DFT results

cubic Sn3Ge20 in Pm-3n / the study of doping limits (r²SCAN+rVV10, against HSE06's band edges) / Fermi-level limit for hole doping, measured upward from the top of the valence band -0.16 eV / n-type doping limit below the conduction band minimum -0.17 eV
Al2Se3 in Cc / r2SCAN / density ρ 3.83 g/cm3 / formation energy with respect to competing phases -43 meV atom⁻¹ / cohesive energy Ec 3.96 eV/atom; vs measured: density 3.91 g/cm³ (monoclinic); Al2Se3 (phase not stated): cohesive energy 3.93 eV per atom (heats of formation)
rhombohedral Nb4Pd7Mo8Se8S16 in R3m / r2SCAN / shear modulus 36 GPa / Young modulus 94 GPa
triclinic Li4Zn2GaSbS8 in P1 / HSE06 / calculated smallest valence-to-conduction band separation at the same k-point 2.56 eV
trigonal Tl2Ge3S4 in P-3m1 / HSE06 / calculated electronic band gap 0.00 eV
tetragonal Sc7SnN7 in P4/mmm / PBEsol, for its lowest face / specific surface energy 0.26 J m⁻² / Φ 3.65 eV
monoclinic NdYAl2O6 in P21/m / HSE06 (remark: 4f levels left out) / calculated electronic band gap 6.42 eV
orthorhombic AlVO4 in Cmcm, ion: H, by: interstitial, directions: 1 / r²SCAN+U (on a learned potential's structures, which DFT didn't relax again where its forces were small, with any size correction from that potential's own relaxations) (remark: here with no correction for the supercell's size) / migration energy Em of H_i along the easiest route 0.26 eV
LiBeSnPN4 in I-4 / r2SCAN / volume per atom 10.0 Å3/atom
Cs3MgI5 in I4/mcm, (102) surface / r²SCAN+rVV10 / specific surface energy 0.23 J m⁻²
cubic Ag3TaTe4 in P-43m / r²SCAN+rVV10 / incompressibility 22 GPa
triclinic Ag15CuTa15NbO48 (001) surface in P1 / r2SCAN (remark: may be polar) / specific surface energy 1.21 J m⁻²
B20 RhSn (210) surface / r2SCAN / specific surface energy 1.18 J m⁻²
MnPt4Ga2 in Ibam / r2SCAN / density ρ 15.21 g/cm3 / cohesive energy Ec 5.08 eV/atom / density of states at the Fermi level 0.29 per eV per atom
InBrF2 in C2221 / r2SCAN / magnetization M 0.00 μ_B/atom
monoclinic SrCa2GeSe2S2 in Cm / r²SCAN+rVV10 / formation energy per atom -1.83 eV/atom